Cs2GdYO4 [P-3m1] was studied in r²SCAN, where its average on-site plus induced spin moment μs per Gd equals 7 μ_B.

Ca2In3Ga [P3m1] was studied in r²SCAN, where its mean atoms-in-molecules (AIM) basin volume for Ca equals 15.2 Å^3, its mean atoms-in-molecules (AIM) basin volume for In equals 31.7 Å^3 and its mean atoms-in-molecules (AIM) basin volume for Ga equals 28.0 Å^3.

Fe3O4 [Cmcm] was studied in r²SCAN, where its paramagnetic Curie–Weiss temperature equals -354 K.

Within r²SCAN+rVV10, NaAgS5 [P2/c] is found to have a Vzz(Na) of 1.11 ×10²¹ V/m², an EFG asymmetry parameter η at the Na site of 0.19, a magnitude of the Na quadrupole coupling constant of 2.78 MHz, a position of the highest-frequency peak in the sodium NQR spectrum of 1.40 MHz, a Vzz(Ag) of -19.7 ×10²¹ V/m² and an EFG asymmetry parameter η at the Ag site of 0.47.

Within r²SCAN, Ta3As [I-4] is found to have an unscreened Drude plasma energy of 1.84 eV, a minimum unscreened plasma energy over polarizations of 1.65 eV, a lowest plasmon energy of 21.71 eV, a solar absorptance αs (opaque) of 42 %, a VLT (10 nm film) of 19 % and a spectral width of the hyperbolic regime of 0.00 eV.

ordered TaTe0.5Se1.5 [P-6m2] was studied in r²SCAN+rVV10, where its volume per atom equals 23.6 Å³ per atom.

Rb2CuMnSe4 [Fddd] was studied in r²SCAN+rVV10, where its total magnetic moment per atom equals 0.25 Bohr magnetons per atom.

Nb2CoAu [P4/mmm] was studied in r²SCAN, where its Nb 4d PDOS at EF (states/eV/Nb atom) equals 1.02, its Co 3d PDOS at EF (states/eV/Co atom) equals 0.42 and its Au 5d PDOS at EF (states/eV/Au atom) equals 0.14.

Sr2La3Si7 [P-62m] was studied in r²SCAN, where its Vzz(Sr) equals -0.62 ×10²¹ V/m², its EFG asymmetry parameter η at the Sr site equals 0.00, its magnitude of the Sr quadrupole coupling constant equals 4.58 MHz, its position of the highest-frequency peak in the strontium NQR spectrum equals 0.763 MHz, its Vzz(La) equals 2.88 ×10²¹ V/m² and its EFG asymmetry parameter η at the La site equals 0.08.

Within r²SCAN, lithium zirconium phosphate [P2_1/c] is found to have a ΔEf of -2.95 eV per atom.

Pt5Cu3 [Cmmm] was studied in r²SCAN, where its Drude plasma energy ħΩ_p equals 5.32 eV, its Fermi velocity vF (rms) equals 4.54 ×10⁵ m/s, its figure of merit ρ0λ equals 9.09 ×10⁻¹⁶ Ω m², its smallest principal plasma frequency equals 5.07 eV, its maximum Drude plasma frequency equals 5.44 eV and its ρ × λ (best axis) equals 8.58 ×10⁻¹⁶ Ω m².

RbPbCuS2 [P2/c] was studied in r²SCAN+rVV10 shifted to the HSE06 gap, where its static index of refraction (electronic only) equals 2.49, its ε∞ equals 6.20, its optical constant n at 589 nm equals 2.81, its birefringence Δn at long wavelengths equals 0.330, its optical birefringence at 589 nm equals 0.563 and its direct absorption edge (α = 1 μm⁻¹) equals 2.39 eV.

C14H19N [P-1] was studied in r²SCAN with spin–orbit coupling, where its spin splitting of the valence band equals 0.00 meV, its VB spin-splitting coefficient α equals 0.00 eV Å, its magnitude of the conduction-band spin splitting equals 0.00 meV and its spin-splitting coefficient α for conduction electrons equals 0.00 eV Å.

Y6Cu2Ag [Immm] was studied in r²SCAN, where its average Y Bader charge equals 1.06 e, its average Cu Bader charge equals -1.93 e and its average Ag Bader charge equals -2.51 e.

Within r²SCAN, Zr3Cu2Zn [Cmmm] is found to have an interband contribution to ε2 at 0.5 eV of 64, an interband contribution to ε2 at 0.75 eV of 48, an interband contribution to ε2 at 1 eV of 34, an interband contribution to ε2 at 1.25 eV of 27, an interband contribution to ε2 at 1.5 eV of 21 and an interband contribution to ε2 at 2 eV of 18.

Within r²SCAN, TaMnCoAl [F-43m] is found to have a volume per atom of 12.8 Å³ per atom.

Within r²SCAN, NbMoNi6 [Pmm2] is found to have an interband contribution to ε2 at 0.5 eV of 44, an interband contribution to ε2 at 0.75 eV of 39, an interband contribution to ε2 at 1 eV of 41, an interband contribution to ε2 at 1.25 eV of 43, an interband contribution to ε2 at 1.5 eV of 42 and an interband contribution to ε2 at 2 eV of 39.

Mg7Mn5O12 [P3m1] was studied in r²SCAN+U shifted to the HSE06 gap, where its direct absorption edge (α = 1 μm⁻¹) equals 4.43 eV, its calculated absorption edge offset above Eg equals 0.76 eV, its direct absorption edge (α = 10 μm⁻¹) equals 5.19 eV, its 589 nm absorption coefficient due to k-conserving transitions equals 0.00 per μm and its ideal solar cell efficiency η (thickness L = 0.5 μm, direct absorption) equals 0.0 %.

Within r²SCAN, MnCoB [Fmmm] is found to have a real part of the dielectric constant at a wavelength of 633 nm of 4.6 and an imaginary permittivity ε″ at 633 nm of 23.

Ag5In2F12 [C2/m] was studied in HSE06, where its calculated bandgap energy equals 1.72 eV.

Within r²SCAN, ordered Hf0.25Zr0.75As [P3m1] is found to have a wavelength of the dip in reflectivity of 440 nm and a reflectivity at the bottom of the spectral dip of 38 %.

Cs3PmU2S6 [C2/m] was studied in r²SCAN+rVV10, where its size of the spin moment μS per uranium atom with spin-orbit interaction, neglecting 4f moments equals 2.37 μ_B and its total spin moment without the 4f contribution (with SOC) equals 5.73 μB per formula unit.

RhPtAl [Pnma] was studied in r²SCAN, where its ΔEf equals -0.84 eV per atom.

In2GaVO6 [R3] was studied in r²SCAN+U, where its shear modulus G equals 64.5 GPa, its modulus of elasticity equals 174 GPa, its ν equals 0.35, its mass density equals 6.64 g/cm3, its bulk modulus B equals 187 GPa and its A^U equals 0.58.